First-principles data

At the DFT (PBE) level, GeLi2MgO4 (space group Pmn21) shows a calculated density of 3.25 g/cm3, an energy above the lowest-energy combination of other phases of -25 meV/atom and a cohesive energy Ec of 4.79 eV/atom. At the DFT (r2SCAN) level, C2EuMgO6 (space group R32) shows a calculated density of 4.27 g/cm3, an energy above the lowest-energy combination of other phases of 35 meV/atom and a cohesive energy Ec of 5.88 eV/atom. At the DFT (r2SCAN) level, Ag2F6Na (space group C2/c) shows a volume per atom of 13.4 A^3/atom. According to r²SCAN+rVV10, NaOsF6 (space group R-3) has a magnetic moment per atom of 0.00 Bohr magnetons per atom. At the hybrid DFT (HSE06) level, BaCuErS3 (space group Cmcm) (remark: 4f levels left out) shows a calculated VBM–CBM gap of 2.00 eV. At the DFT (r2SCAN) level, Gd2Ir5SnB2 (space group P4/mbm) shows an E_f of -0.70 eV/atom. In the lab, Fe2O4Zn (spinel, Fd-3m) shows a density of 5.33 g/cm³ (X-ray density). According to r²SCAN+U, Fe2O4Zn (space group R3m) has a calculated density of 5.34 g/cm3 and an energy above the lowest-energy combination of other phases of 18 meV/atom. According to DFT (r2SCAN), HfLaLuMgO6 (space group P21) has a magnetic moment per atom of 0.00 Bohr magnetons per atom. According to r²SCAN+rVV10, LuNaTe2 (space group R-3m) has a volume per atom of 30.0 A^3/atom. At the r²SCAN+U level, MnMo2O7 (space group C2/m) shows a maximum local magnetic moment of 4.13 μ_B, a μ_0M_s of 0.00 T and an energy advantage of parallel spin alignment over the best alternative arrangement of -1 meV per magnetic atom. According to r²SCAN+rVV10, F6NiSr (space group R-3m) has a shear modulus of 34 GPa and a modulus of elasticity of 88 GPa. According to G₀W₀@HSE06, F3NRb2Sr2 (space group R-3m) (start: HSE06) has a minimum direct energy gap Eg from HSE06-based G₀W₀ of 3.23 eV and a minimum direct gap minus fundamental gap (G0W0 on HSE06) of 0.12 eV. According to DFT (PBE), CuTi3 (space group Pm-3m) has a calculated density of 5.47 g/cm3, an energy above the lowest-energy combination of other phases of 108 meV/atom, a cohesive energy Ec of 4.83 eV/atom and a D(EF) of 2.08 per eV per atom. According to r²SCAN+rVV10, BaBr6Sr2 (space group I4/mmm) has a calculated density of 4.22 g/cm3, an energy above the lowest-energy combination of other phases of 28 meV/atom and a cohesive energy Ec of 4.09 eV/atom. According to hybrid DFT (HSE06), LiCd2AlS4 (space group I-42m) has a magnetic moment per atom of 0.00 Bohr magnetons per atom. At the DFT (PBE) level, TaCo3Si2 (space group P6/mmm) shows a magnetic moment per atom of 0.00 Bohr magnetons per atom.